First-principles data

crystal	symmetry	system	theory	result
Bi2WO6 (bismuth tungsten oxide)	No. 41	-	r²SCAN	electronic part of the relative permittivity at the r²SCAN level 5.67
CaUO4 (calcium uranium oxide)	No. 166	temperature: 300	Boltzmann equation in r²SCAN	r2SCAN direction-averaged lattice thermal conductivity κL at 300 K 10.1 W/m·K
BAsO4	P2/c	-	r²SCAN	static relative permittivity 6
Cs2HgI4	P21/m	-	r²SCAN+rVV10	E_f -1.2 eV per atom